Calculated properties

4H-SiC, complex of a boron-on-carbon substitution and a hydrogen interstitial defect (B_C–H_i), 4H polytype, charge 0, Cs symmetry, local vibrational mode: the highest of 2, mainly a stretch of B-H by DFT-r2SCAN => KE(defect H)/KE(mode) 0.92, KE(defect B)/KE(mode) 0.08, angle of the mode eigenvector to the crystallographic c axis at the defect's hydrogen atom 54 deg
diamond cubic Si (Fd-3m), nitrogen interstitial defect (N_i), charge -1, C2 symmetry, local vibrational mode: the 2nd highest of 2 by DFT-r2SCAN => kinetic energy fraction of the mode localized on the larger contributor of the 2 Si neighbors at 1.64 Å from the defect N 0.40, lower of the kinetic energy distribution (KED) fractions for the 2 silicon atoms 1.64 Å from the defect's nitrogen 0.40, KE(defect N)/KE(mode) 0.18
monoclinic HfO2, complex of a nitrogen interstitial defect and a nitrogen interstitial defect (N_i–N_i), charge +2, at a 3-fold site of O, C1 symmetry, local vibrational mode: the 4th highest of 4 by DFT-r2SCAN => squared amplitude of the normalised mass-weighted eigenvector on one O atom at a distance of 1.35 Å from the defect N 0.31, KE(N)/KE(mode) for one of the defect's two N atoms 0.24, fractional contribution to the mode's kinetic energy from the defect's other nitrogen atom 0.23, squared amplitude of the normalised mass-weighted eigenvector on one O atom at a distance of 1.31 Å from the defect N 0.19
alpha-Al2O3 (R-3c), complex of a hafnium-on-aluminum substitution and an oxygen interstitial (Hf_Al–O_i), charge +1, C1 symmetry, local vibrational mode: the highest of 2, mainly a stretch of O-O by DFT-r2SCAN => KE(defect O)/KE(mode) 0.54, fraction of the mode's kinetic energy on one O atom 1.42 Å from the defect O atom 0.40, squared amplitude of the normalised mass-weighted eigenvector on one Al atom at a distance of 1.73 Å from the defect O 0.04, angle of the mode eigenvector to the crystallographic c axis at the defect's oxygen atom 82 deg
wurtzite GaN (P63mc), interstitial H, charge +1, C3v symmetry, local vibrational mode: the highest of 2, mainly a stretch of N-H by DFT-r2SCAN => KE(defect H)/KE(mode) 0.94, squared amplitude of the normalised mass-weighted eigenvector on one N atom at a distance of 1.01 Å from the defect H 0.06, angle of the mode eigenvector to the crystallographic c axis at the defect's hydrogen atom 0 deg
β-Ga2O3 (C2/m), complex of an oxygen interstitial and an oxygen interstitial (O_i–O_i), charge +2, at a 3-fold site of O, C1 symmetry, local vibrational mode: the 2nd highest of 2, shared by the defect's O and O by DFT-r2SCAN => KE(O)/KE(mode) for one of the defect's two O atoms 0.29, E_kin(atom)/E_kin(mode) for O at 1.41 Å from the defect O (larger ratio of 2 such atoms) 0.27, fractional contribution to the mode's kinetic energy from the defect's other oxygen atom 0.23, E_kin(atom)/E_kin(mode) for O at 1.41 Å from the defect O (smaller ratio of 2 such atoms) 0.20
α-quartz SiO2 (P3221), C on Si's site next to a vacancy of Si, charge 0, C1 symmetry, local vibrational mode: the 2nd highest of 5, in a phonon gap by DFT-r2SCAN (remark: may depend on the cell's size and k-points) => KE(defect C)/KE(mode) 0.32, fraction of the mode's kinetic energy on one O atom 1.41 Å from the defect O atom 0.18, squared amplitude of the normalised mass-weighted eigenvector on one O atom at a distance of 1.39 Å from the defect C 0.16, squared amplitude of the normalised mass-weighted eigenvector on one O atom at a distance of 1.36 Å from the defect C 0.10, KE(defect O)/KE(mode) 0.08, fractional contribution to the mode kinetic energy from a Si atom in the neighbourhood of the defect 0.04
diamond-cubic Ge, carbon interstitial defect (C_i), at the measured lattice, charge 0, Cs symmetry, local vibrational mode: the 2nd highest of 3 by DFT-r2SCAN (remark: the ground state's spin is unsure) => KE(defect C)/KE(mode) 0.92, kinetic energy fraction of the mode localized on the larger contributor of the 2 Ge neighbors at 1.93 Å from the defect C 0.04, lower of the kinetic energy distribution (KED) fractions for the 2 germanium atoms 1.93 Å from the defect's carbon 0.04, displacement angle θ relative to ⟨110⟩ (defect C) 1 deg
β-Si3N4, complex of a magnesium-on-silicon substitution and a magnesium-on-silicon substitution (Mg_Si–Mg_Si), charge -2, C1 symmetry, local vibrational mode: the highest of 2 found about its light atoms, mostly of atoms other than the defect's Mg by DFT-r2SCAN (remark: the defect has a further local mode, which wasn't calculated; further local modes may be missing) => squared amplitude of the normalised mass-weighted eigenvector on one N atom at a distance of 1.92 Å from the defect Mg 0.70, fractional contribution of a nearby silicon atom to the kinetic energy of the mode (greater of 2 such contributions) 0.09, fraction of the mode's kinetic energy on a nearby Si atom (smaller contribution of 2 such atoms) 0.07
InGaZnO4 (P2/m), N on O's site next to Si on Ga's site, Ga and Zn ordered in rows, charge +1, C1 symmetry, local vibrational mode: the highest of 4, mainly a stretch of O-Si by DFT-r2SCAN => squared amplitude of the normalised mass-weighted eigenvector on one O atom at a distance of 1.64 Å from the defect Si 0.49, KE(defect Si)/KE(mode) 0.41, squared amplitude of the normalised mass-weighted eigenvector on one O atom at a distance of 1.67 Å from the defect Si 0.05